Calculated properties

r²SCAN+rVV10 predicts that LiSr2CuH6 (space group Pm-3m) has a highest zone-centre vibrational wavenumber excluding the longitudinal-optical (LO) shift of 1267 cm⁻¹, a strongest IR peak wavenumber of 528 cm⁻¹, a relative contribution of the strongest band to the total infrared intensity of 71 %, a maximum IR mode intensity of 14663 km/mol per formula unit and a summed intensity of all IR-active modes per unit volume of 193.10 km/mol per Å³.
r²SCAN+rVV10 predicts that K3SbSe4 (potassium tetraselenoantimonate) (space group No. 217) has a lowest exciton binding energy including phonon screening of 0.2038 eV, a phonon-screened radius of the lowest exciton of 5.9 Å, a ħω_ph at 90% of cumulative ionic screening of 31 meV, a relative reduction in the lowest exciton's binding energy due to phonon screening of 26 % and a ratio of direct exciton binding energy to highest polar phonon energy of 6.49.